r2SCAN+D3(BJ) run on fluorosulfuryl azide (space group #9), at 1.5 GPa finished: cell volume per atom = 12.7 Å³/atom
DFT-HSE06 run on SnSi4 (space group I-4m2) finished: cell volume per atom = 22.7 Å³/atom
optB88-vdW run on AuSr₂As (space group #225), with the lattice vectors of Ca₂AuAs (remark: without LO-TO splitting) finished: maximum zone-center phonon frequency (no LO-TO splitting) = 163 1/cm
PET-OMat-S (machine-learned potential) run on In₄CuPt (space group #97) finished: bulk modulus B = 86 GPa
r2SCAN+D3(BJ)-ATM run on Cu₅Ge (space group #65), with the lattice vectors of Cu₅Si finished: mean density of states in a window of roughly ±0.2 eV centred on EF = 0.287 states/eV per atom
OFR2 run on Ti2Se3 (space group R-3c), -0.5% biaxial strain in the (0001) plane finished: cell volume per atom = 20.0 Å³/atom
DFT-r2SCAN run on AgCd2Ga (space group R3m) finished: cell volume per atom = 19.4 Å³/atom
DFT-r2SCAN run on manganese (space group #166), (0001) biaxial strain, ε = -1% finished: mean density of states in a window of roughly ±0.2 eV centred on EF = 1.284 states/eV per atom, average electron speed at the Fermi level = 3.028 10⁵ m/s, energy difference ΔE with respect to the unstrained lattice = 4.260 meV atom⁻¹, ⟨σ∥⟩ (tension positive) = -6.809 GPa
DFT-PBEsol run on AlGaScN₃ (space group #156), (0001) biaxial strain, ε = -1.5% finished: cell volume per atom = 9.4 Å³/atom
PET-OMat-S (machine-learned potential) run on CuCo₂Nb₃ (space group #164) finished: C44 = 12.50 GPa, Poisson's ratio (Voigt–Reuss–Hill average) = 0.410, speed of sound (longitudinal, polycrystalline) = 5.027 km s⁻¹, vt (polycrystal) = 1.959 km s⁻¹, θD from elastic constants = 270.6 K
DFT-r2SCAN run on rhombohedral barium bismuthate, (112̄0) biaxial strain, ε = +0.75% (remark: doubtful: the cells may differ in a second way, such as a distortion that only some of them made, so their differences needn't come from the stated change) finished: calculated minimum direct energy gap = 1.276 eV
BEEF-vdW run on Mg3CdO4 (space group P-6m2) finished: θD from elastic constants = 460.7 K